crystal  case  functional  κ_Eckart (highest TS, 100 °C)  κ_Eckart (highest TS, 200 °C)  κ_Eckart (highest TS, 300 °C)  κ_Eckart (highest TS, 400 °C)
the gas-phase silylation SiH(CH3)3 + SiH4 → CH3SiH(CH3)SiH3 + CH4  -  ωB97M-V//ωB97X-D3(BJ)  3.3  1.9  1.5  1.4
gas-phase reaction Si(CH3)3(N(CH3)2) + SiF(OSiH3)3 → SiF(CH3)3 + Si(OSiH3)3(N(CH3)2)  second reactant: a molecular model of a fluoride; surface modeled: silica  ωB97M-V//ωB97X-D3(BJ)  1  1  1  1
gas-phase reaction HfCpCl3 + cyclo[OSiH2OSiH2] → Hf(OSiH2OSiH2(cyclo[CHCHCHCHCH]))Cl3  second reactant: a molecular model of a siloxane ring of two Si; surface modeled: silica  ωB97M-V//ωB97X-D3(BJ)  1  1  1  1
oxidative-addition pathway from Ir(acac)(CO) + CH3OH to IrH(CH3O)(acac)(CO) in the gas phase  acac: acetylacetonate  ωB97M-V//ωB97X-D3(BJ)  1  1  1  1
the gas-phase ligand exchange SiH2Cl2 + AlCl3 → SiHCl3 + AlHCl2  -  ωB97M-V//ωB97X-D3(BJ)  1  1  1  1
formation of IrH(SiH3)(acac)(cod) from Ir(acac)(cod) and SiH4 by gas-phase oxidative addition  acac: acetylacetonate, cod: 1,5-cyclooctadiene  ωB97M-V//ωB97X-D3(BJ)  1  1  1  1
the gas-phase silylation Zn(CH3)2 + SiH4 → Zn(SiH3)(CH3) + CH4  -  ωB97M-V//ωB97X-D3(BJ)  6.5  2.7  1.9  1.6
the gas-phase addition RuO4 + SiH2Cl2 → RuO3(SiH2ClO)Cl  -  ωB97M-V//ωB97X-D3(BJ)  1  1  1  1